First-principles data

ringwoodite (dimagnesium silicate) (at 300 K) was studied in DFT (r2SCAN), where its 3rd-order/2nd-order force ratio in percent for thermal displacements with classical statistics equals 13, its 4ph percentage of the scattering rate of heat-carrying modes equals 4 and its Wigner coherence term as a percentage of total κ_L equals 2.

Within r2SCAN+SOC, holes in Tl2HgSnSe4 in I-42m (remark: The undoped crystal's own electrons and holes change the coefficient by 10 μV/K or more up to 10¹⁹ per cm³ at 900 K, and the second set's often at heavier doping and lower temperature too. Those values hang on the gap, and on giving electrons and holes the same relaxation time. r2SCAN usually makes a gap too narrow. HSE06 gives these bands a gap of 0.91 eV) is found to have a thermopower at 600 K for a doping level of 1e+18 cm⁻³ of 508 uV/K, a thermopower at 600 K for a doping level of 1e+19 cm⁻³ of 314 uV/K, a thermopower at 600 K for a doping level of 1e+20 cm⁻³ of 136 uV/K and a thermopower at 600 K for a doping level of 1e+21 cm⁻³ of 35 uV/K.

ThCoGa intermetallic in No. 189 was studied in PBEsol+SOC, where its relative increase in electrical resistivity with temperature at 300 K equals 0.35 % per K, its resistivity ρ at T = 77 K equals 9.4 μΩ cm, its ρ_wire (8 nm, 300 K, best of three axes) equals 43 μΩ cm, its current-weighted electron mean free path at 300 K equals 3.6 nm, its τ_Drude (300 K) equals 11 fs and its electronic thermal conductivity κ_e at 300 K estimated using the Wiedemann-Franz law equals 14 W/m-K.

Conduction-band electrons in indium tin bromide InSn₂Br₅ in No. 140 was studied in r2SCAN+SOC, where its thermopower at 600 K for a doping level of 1e+18 cm⁻³ equals -565 uV/K, its thermopower at 600 K for a doping level of 1e+19 cm⁻³ equals -368 uV/K, its thermopower at 600 K for a doping level of 1e+20 cm⁻³ equals -177 uV/K and its thermopower at 600 K for a doping level of 1e+21 cm⁻³ equals -72 uV/K.

Within r2SCAN+rVV10 and r2SCAN, Cs2S5 in P212121 (remark: signs depend on the cell's orientation) is found to have a piezoelectric stress constant (e14) of -0.04 C/m², a piezoelectric stress constant (e25) of 0.08 C/m² and a piezoelectric stress constant (e36) of -0.02 C/m².

Within r2SCAN+rVV10, hexagonal graphite (carbon) is found to have a one-dimensional rms displacement of C atoms at 298 K of 0.100 Å.

Within r2SCAN+rVV10 and r2SCAN, Na8SnSb4 in Fd-3m is found to have a wavenumber of the most intense infrared band of 147 cm^-1, an integrated intensity of the strongest infrared absorption band of 1200 km/mol, an infrared intensity sum of 1798 km/mol and a maximum polar-mode LO frequency ω_LO of 204 cm^-1.

Within r2SCAN+rVV10, Pa₂N₃Cl in No. 12 (at 600 K) is found to have an a-axis phonon thermal conductivity κ_ph of 0.77 W/m-K, a κ_ph ∥ b of 4.7 W/m-K and a lattice thermal conductivity along the c axis of 3.8 W/m-K.

Within HSE06+SOC, β-stannous sulfide is found to have an intrinsic Seebeck coefficient at 300 K with DOS scattering of 412 uV/K, an intrinsic Seebeck coefficient at 600 K with DOS scattering of 134 uV/K and an intrinsic Seebeck coefficient at 900 K with DOS scattering of 31 uV/K.

Within HSE06+SOC, holes in BaLaCuTeSe₂ in No. 63 is found to have a peak relaxation-time-normalized power factor at 300 K of 4.5 ×10¹⁰ W/(m K² s), a peak relaxation-time-normalized power factor at 600 K of 13 ×10¹⁰ W/(m K² s) and a peak relaxation-time-normalized power factor at 900 K of 20 ×10¹⁰ W/(m K² s).

double perovskite Sr₂CaTeO₆ (at 600 K) was studied in DFT (r2SCAN), where its wavenumber below which vibrational modes carry 50% of the heat current equals 57 cm^-1 and its wavenumber below which vibrational modes carry 90% of the heat current equals 167 cm^-1.

Within DFT (r2SCAN), MgSeO3·2H2O in P21/c is found to have a specific isochoric heat capacity c_v at T = 298 K of 0.837 J g⁻¹ K⁻¹.